Computed values

Calculations on the Co–Hf pair (neutral atoms, isolated) (lowest-energy electronic state found) with scalar-relativistic r²SCAN yield an energy of the next electron configuration found above the lowest (0.3 Å apart) of 0.89 eV, an energy of the next electron configuration found above the lowest (0.4 Å apart) of 0.58 eV, an energy of the next electron configuration found above the lowest (0.45 Å apart) of 0.17 eV, an energy of the next electron configuration found above the lowest (0.5 Å apart) of 0.13 eV, an energy of the next electron configuration found above the lowest (0.6 Å apart) of 0.16 eV and an energy of the next electron configuration found above the lowest (0.7 Å apart) of 0.66 eV.

With transition-state theory on r²SCAN+rVV10, we obtain for the reaction Mo(NtBu)2(NMe2)2 → Mo(NtBu)2(NMe2)* + NMe2* (Mo(NtBu)2(NMe2)2 = bis(tert-butylimido)bis(dimethylamido)molybdenum) on bare TiN(100) slab (supercell area 1.78 nm², p_gas = 10 Pa) (remark: this method missed its lab check on sticking probabilities) a Arrhenius activation energy of the reaction from the adsorbed state (250 °C) of 1.31 eV, a log10 of the prefactor of the reaction from the adsorbed state in s⁻¹ (250 °C) of 13.6, a log10 of the rate constant of the reaction from the adsorbed state in s⁻¹ (250 °C) of 0.9, a log10 of the reverse rate constant in s⁻¹ (250 °C) of 0.6 and a log10 of the forward rate per site in s⁻¹, ignoring the reverse reaction (250 °C) of 0.9.

With r²SCAN with HSE06 band edges, we obtain for an interstitial W atom in GaAl7N8 (Cm) (ordered alloy) (remark: a lower state may be missing; a charge may not be stable) a highest stable charge of 5 e and a lowest stable charge of -2 e.

Calculations on TiF4⁻ formation by DEA to TiF4·THF with loss of THF in the gas phase (thf: tetrahydrofuran) with r²SCAN-D4//ωB97X-D3(BJ) (remark: not checked against measurements) yield a thermochemical threshold energy at 0 K of -0.41 eV.

Calculations on an O atom (bonded to 4 Zn at 1.94 to 2.28 Å) in a-In-Zn-O (cation ratio In:Zn = 1:3) (no defects, quench #4) with LAK on r²SCAN geometries (remark: such values missed their lab check; a learned potential made the glass) yield a quadrupole coupling C_Q of ¹⁷O of 3.26 MHz.

With rev-vdW-DF2, we obtain for AlCpCl adsorbed on Al/Co-terminated CoAl(110) a net Bader charge on the adsorbate of -0.38 e, a work function change on adsorption (one adsorbate per 0.91 nm²) of -0.19 eV and a highest harmonic wavenumber of the adsorbate of 3046 cm-1.

Calculations on ZrO2 with the monoclinic P21/c structure and 6.25% cationic substitution by Si (+3% biaxial strain relative to the polar phase's (001) plane, lowest-energy orientation for this phase, one Zr30Si2O64 SQS cell) with r²SCAN+rVV10 (remark: not checked against measurements) yield a mean static permittivity (at fixed strain) of 19.3, a static permittivity normal to the film (at fixed strain, with its long axis in the film's plane and its twofold axis in the film's plane) of 20.8, a mean optical permittivity of 4.74, a lowest principal static permittivity (at fixed strain) of 16.7, a middle principal static permittivity (at fixed strain) of 20.1 and a highest principal static permittivity (at fixed strain) of 21.0.

Calculations on N-site F in hexagonal GaN (charge +1, spin 1/2, about Cs symmetry, nucleus: N with 4 Ga at 1.94 to 1.95 Å, 1.95 Å from the atom with the most spin) with DD-PBE0 on HSE06 geometries (remark: this charge is never the stable one) yield an isotropic ¹⁴N hyperfine coupling a of 31.0 MHz, an axial ¹⁴N hyperfine coupling b (A∥ = a + 2b) of 3.21 MHz, a quadrupole coupling eQVzz/h of ¹⁴N of -0.14 MHz and a net spin on the atom (in its Voronoi cell) of 0.072 electrons.